{"compound": "AlB4N3P2", "space_group": "R3m", "method": "DFT-r2SCAN", "cell volume per atom [Å3/atom]": 9.1}
{"compound": "Li10Zn4O9 (lithium zinc oxide)", "space_group": "P4_2/nmc", "method": "DFT-PBEsol", "harmonic average of the effective mass of holes over crystal directions [m₀]": 1.891}
{"compound": "ilmenite CdO3Sn", "space_group": "R-3", "system": "-2.4% [1-100] uniaxial strain", "method": "DFT-HSE06", "cell volume per atom [Å3/atom]": 12.9}
{"compound": "Cu3RuF7 (copper ruthenium fluoride)", "space_group": "Cm", "method": "TASK", "net magnetization [μB/atom]": 0.18}
{"compound": "Fe2LaNSi2", "space_group": "Cmmm", "method": "r2SCAN-L", "remark": "not the ground state", "net magnetization [μB/atom]": 0.00}
{"compound": "ordered PbCuCrTe0.5S2.5", "space_group": "Pm", "method": "WC", "maximum spin magnetic moment on a single atom [μ_B]": 3.168}
{"compound": "GeSbSn", "space_group": "P-3m1", "method": "PET-MAD-S 1.6 (machine-learned potential)", "lowest optical-branch frequency at the BZ center (negative for an imaginary mode) [cm-1]": 23.23}
{"compound": "ZrPtGe (zirconium platinum germanide)", "space_group": "Pnma", "method": "OFR2", "mean density of states in a window of roughly ±0.4 eV centred on E_F [states/eV per atom]": 0.276}